{"compound": "NbCoRuZn", "space_group": "F-43m", "method": "r²SCAN", "remark": "The state that began with all its spins parallel has moments of quite other sizes, and lies 22 meV per spin above this order in r2SCAN, which is far less than in the model. So its spins don't follow the model, and none of these values can be relied on", "AFM–PM transition temperature T_N [K]": 99, "magnetic ordering temperature in the mean-field approximation [K]": 166, "lowest magnon propagation speed [km s⁻¹]": 44}
{"compound": "Bi12GeO20 (110) (I23)/HfO2 (110) (Fm-3m) interface", "method": "r²SCAN+rVV10 with HSE06 band edges", "remark": "this method missed its lab check", "CBO (Bi12GeO20 − HfO2) [eV]": -1.53}